Calculated properties

Task: estimate the r²SCAN+rVV10 result for a Ga dangling bond backed by two As atoms and one O atom near the Al2O3 interface with the cation-terminated (001) face of In0.5Ga0.5As (0.5 Å into the In0.5Ga0.5As from interface 2, the lower cation-terminated (001) face of In0.5Ga0.5As against Al2O3, total charge 0, reaction: Ga-H + NH3 → Ga-NH2 + H2) (remark: one path at one site in one model; not checked against measurements).
Answer: IS energy vs. isolated neutral passivated site + NH3(g) -0.58 eV, E_TS − [E(neutral passivated site) + E(NH3, gas)] 0.84 eV and final-state energy relative to the isolated neutral passivated site and gas-phase NH3 -0.36 eV

Task: estimate the HISS result for a near-interface Si dangling bond with two O and one Si back-bonds at SiO2 on Si(110) (1.4 Å into the amorphous SiO2 from interface 1, total charge 0, reaction: Si-H + NH3 → Si-NH2 + H2) (remark: one path at one site in one model; an end point may not be fully relaxed; the path dips below its start; not checked against measurements).
Answer: IS energy vs. isolated neutral passivated site + NH3(g) 1.01 eV